Calculated properties

According to r²SCAN, Np2O7Tl3 in P-1 has a cohesive energy of 5.20 eV/atom and a density of 9.52 g/cm³. According to r2SCAN + SOC, CFe2SiZr in Cmcm has an orbital moments (spins along b, Fe) of 0.052 μB and an orbital moments (spins along a, Fe) of 0.034 μB. At the r²SCAN level, SrCu2Au3 in P6/mmm shows a field gradient Vzz (Au) of -20.4 ×10²¹ V/m², a field gradient's asymmetry (Au) of 0.89, a quadrupole coupling size (Au) of 269 MHz and a highest NQR line (Au) of 151 MHz. At the r2SCAN+rVV10 with HSE06 band edges level, the GeO2(100) [P42/mnm]/PbSe(100) [Fm-3m] heterojunction (remark: this method missed its lab check) shows a conduction offset (film less substrate) of -0.48 eV. At the GW (G0W0@HSE06) level, Ag2HgS4Sn in I-42m shows a calculated band gap of 1.4 eV. Measurements on Ag2HgS4Sn (orthorhombic) find a band gap of 1.38 eV (298 K). According to r2SCAN + SOC, Ga3MnRh4 in Pmmm has a magnetic anisotropy constant of 0.065 MJ/m³, a magnetic anisotropy energy of 0.044 meV per magnetic atom, a magnetic anisotropy field of 0.32 T, a magnetic hardness parameter of 0.57 and a bound on the energy product of 51 kJ/m³. According to r2SCAN with HSE06 band edges, a vacant oxygen site in columbite MgNb2O6 (site 8d at 0.08 0.12 0.59) (remark: further charges may be stable) has a transition level below conduction band (+2/+1) of 1.47 eV. According to r2SCAN+U shifted to the HSE06 gap, K2FeCr2O8·2H2O in P-1 has an onset of direct absorption at 10 per μm of 3.17 eV and a direct absorption at 589 nm of 6.3 per μm. According to HSE, a silicon dopant on a boron site in chalcopyrite BCuSe2 has a transition level above valence band (+1/-1) of 1.59 eV and a transition level below conduction band (+1/-1) of 0.80 eV. According to r2SCAN+U, NiSO4·H2O in C2/c (at 300 K) has a lattice thermal conductivity (a) of 6.8 W/(m K), a lattice thermal conductivity (b) of 5.9 W/(m K) and a lattice thermal conductivity (c) of 5.8 W/(m K). At the r²SCAN level, the 197Au Mössbauer spectrum of Al4AuCa2Pd in Amm2 shows a quadrupole splitting (Au) of -1.39 mm/s, a field gradient Vzz (Au) of -12.5 ×10²¹ V/m² and a field gradient's asymmetry (Au) of 0.52. According to r2SCAN + SOC, CoLa2Pt in Amm2 has a magnetic anisotropy constant of 0.30 MJ/m³ and a magnetic anisotropy energy of 0.18 meV per magnetic atom. At the r²SCAN level, the 197Au Mössbauer spectrum of Au2MgNi in P4/mmm shows a quadrupole splitting (Au) of -1.49 mm/s, a field gradient Vzz (Au) of -13.1 ×10²¹ V/m² and a field gradient's asymmetry (Au) of 0.65. According to HSE, CuIn4MgS8 in R3m has a sizes of the largest moments within atomic spheres (Cu) of 0.51 μB and a sizes of the largest moments within atomic spheres (S) of 0.12 μB. At the HSE06 + SOC level, OSb2Sr2Zn2 in P63/mmc shows a undoped Seebeck coefficient (c, 600 K) of -408 μV/K. At the r2SCAN + SOC level, RuZn2 in I41/amd shows an orbital moments (spins along c, Ru) of 0.054 μB and an orbital moments (spins along a, Ru) of 0.074 μB. According to r²SCAN, BaCuGaIr in R3m has a field gradient Vzz (Ir) of 28.6 ×10²¹ V/m² and a field gradient's asymmetry (Ir) of 0.00. According to r2SCAN with HSE06 band edges, a lanthanum dopant on a barium site in AlBa2NbO6 in Fm-3m (in the growth that favours it most) (remark: further charges may be stable) has a formation energy with Fermi level in mid gap of -1.03 eV. According to HSE06 + SOC, K4ZnP2 in R-3m has a undoped Seebeck coefficient with scattering by density of states (900 K) of -879 μV/K. According to r²SCAN, CsK2O8P2Sc in P-3m1 (at 300 K) has a median free path (heat carriers) of 3.3 nm and a median lifetime (heat carriers) of 1.4 ps. At the r2SCAN+U level, AgNiO4Pd in Imma shows an elastic constant (C55) of 7.3 GPa. At the r2SCAN+rVV10 with HSE06 band edges level, R-3m GeSb2Te4(0001) on Fm-3m CaF2(111) (remark: this method missed its lab check) shows a conduction offset (film less substrate) of -4.27 eV. According to r2SCAN+rVV10, Cs5N2I4 in P2/m has a calculated band gap of 0.8 eV. At the r²SCAN level, Sc2Fe3Ir in P63/mmc shows a field gradient Vzz (Ir) of -19.5 ×10²¹ V/m², a field gradient's asymmetry (Ir) of 0.00, a quadrupole coupling size (Ir) of 384 MHz and a highest NQR line (Ir) of 192 MHz.